Computed values

Compound  System  Functional  Remark  Ge 3d5/2 binding energy (referenced to the vacuum level of the adsorbate-free surface, calibrated to one measured line) [eV]  ΔEB(Ge 3d5/2) relative to the substrate line [eV]
pristine p(2×2)-reconstructed Ge(100) with buckled dimers  surface Ge atom (bonded to 3 Ge, and to N of the adsorbate; 0.4 Å below the adsorbate-free surface's top heavy atom) beside the adsorbed product of the step Ta(NMe2)5 → Ta(NMe2)4* + NMe2*, adsorbed at an areal density of 0.78/nm²  HSE06 ΔSCF on r2SCAN+rVV10 geometries  its lab check passed, but had no case like this; a 3p hole stands in for the 3d one; the product may have lower forms  34.04  0.21
Cl-terminated Si0.5Ge0.5(100)-(2×1) (one Cl per dimer atom)  surface Ge atom (bonded to 3 Si, and to C of the adsorbate; 2.0 Å below the adsorbate-free surface's top heavy atom) beside reacted AlMe2(OiPr) (split into C4H10AlClO (with Cl from the slab, with no bond to the surface) and CH3 (on Ge)), adsorbed at an areal density of 0.82/nm²  PBEsol ΔSCF on r2SCAN+rVV10 geometries  its lab check passed, but had no case like this; one random arrangement of the alloy; a 3p hole stands in for the 3d one; other products may be lower  35.03  0.07